Simulation summary

TiN
functional: PBE+D3(BJ)-ATM
DOS at the Fermi level: 0.414 states/eV per atom
mean Fermi speed: 7.239 10⁵ m/s